Formula  System  Functional  Work function Φ at 0.6 nm⁻² [eV]  Δq_Bader per adsorbate (mean, negative for electron gain) at 0.6 nm⁻² [e]  Work function Φ at 1.1 nm⁻² [eV]  Δq_Bader per adsorbate (mean, negative for electron gain) at 1.1 nm⁻² [e]  Work function Φ at 1.7 nm⁻² [eV]  Δq_Bader per adsorbate (mean, negative for electron gain) at 1.7 nm⁻² [e]
1,5-cyclooctadiene (cod) adlayer on Rh(100)  1.82 nm² cell, cod: 1,5-cyclooctadiene  rev-vdW-DF2  4.70  -0.12  4.24  -0.18  3.81  -0.25